Calculated properties

O1-NiO2 (P-3m1, No. 164), copper interstitial / r²SCAN+rVV10 with HSE06 band edges (remark: further charges may be stable) / (+2/+1) thermodynamic transition level above the valence band edge: 1.30 eV / (+2/+1) thermodynamic transition level below the conduction band edge: 1.18 eV